r2SCAN+rVV10 gives an F atom (in F4W; bonded to W) of reacted WF6 (split into F4W (on Ta) and 2 × F (on Ta)) on bare Ta(110) surface (at a coverage of 0.81/nm²) (remark: other products may be lower) a fluorine–tungsten bond length of 1.87 Å and a height h above the top non-H atom of the adsorbate-free slab of 3.2 Å.